Formula; Symmetry; Method; Result
half-Heusler ScPtSb; F-43m; r2SCAN+rVV10; "D_calc 9.47 g/cm^3; formation energy with respect to competing phases -251 meV per atom; energy of cohesion 5.64 eV atom⁻¹"
SrCuGa; P213; r2SCAN+rVV10; "D_calc 5.26 g/cm^3; formation energy with respect to competing phases 20 meV per atom; energy of cohesion 3.36 eV atom⁻¹; N(E_F) 0.24 per eV per atom"
Zr₄N₃; C2/m; r2SCAN; "D_calc 6.97 g/cm^3; formation energy with respect to competing phases 1 meV per atom; energy of cohesion 7.01 eV atom⁻¹; N(E_F) 0.36 per eV per atom"
AgSn2As3; Cc; r2SCAN+rVV10; "D_calc 5.77 g/cm^3; formation energy with respect to competing phases 39 meV per atom; energy of cohesion 3.24 eV atom⁻¹; N(E_F) 0.02 per eV per atom"
CaPbTe2; Fd-3m; r2SCAN+rVV10; "D_calc 6.25 g/cm^3; energy of cohesion 3.76 eV atom⁻¹"
La₂YAs₂; R3̄m; r2SCAN; "D_calc 5.53 g/cm^3; formation energy with respect to competing phases 65 meV per atom; energy of cohesion 4.95 eV atom⁻¹; N(E_F) 0.28 per eV per atom"
CaMn₄Al₈; I4/mmm; r2SCAN; "D_calc 3.81 g/cm^3; formation energy with respect to competing phases 16 meV per atom; energy of cohesion 3.66 eV atom⁻¹; N(E_F) 0.44 per eV per atom"
NaMoO₃; P2₁/c; r2SCAN+U; "D_calc 4.88 g/cm^3; formation energy with respect to competing phases 59 meV per atom; N(E_F) 0.10 per eV per atom"